First-principles data

- NiVNb₂ (#40): HSEsol+SOC DOS near EF (about ±0.2 eV) 0.705 states/eV per atom
- Sn₂Cu₃Ag₃ (#160): PBEsol DOS near EF (about ±0.2 eV) 0.221 states/eV per atom
- Ti₂S₃ (titanium(III) sulfide) (#148), uniaxially strained by +1.5% along [112̄0]: BEEF-vdW DOS near EF (about ±0.2 eV) 0.670 states/eV per atom
- SnCo (#221): r2SCAN+SOC DOS near EF (about ±0.2 eV) 0.296 states/eV per atom, maximum spin magnetic moment on a single atom 1.093 Bohr magnetons, maximum absolute local orbital moment 0.050 Bohr magnetons
- Ti6PtIn (Pm-3), at 3 GPa: optB88-vdW DOS near EF (about ±0.2 eV) 1.244 states/eV per atom
- Ca2Ni6GaC (R-3m): PBEsol DOS near EF (about ±0.2 eV) 0.342 states/eV per atom
- Lu₃PBi₂ (#164), (0001) biaxial strain, ε = -1.5%: TASK DOS near EF (about ±0.2 eV) 0.159 states/eV per atom
- Ni₂VTi₂Zr₃ (#5): PBEsol DOS near EF (about ±0.2 eV) 1.265 states/eV per atom